First-principles data

crystal & case & theory & formation energy before geometry optimization [eV] & variation of the total magnetic moment [μ_B] \\
\hline
Zr3AlC2 MAX phase & neutral vacancy on the Al sublattice, Al-rich & r2SCAN & 2.63 & 0.0 \\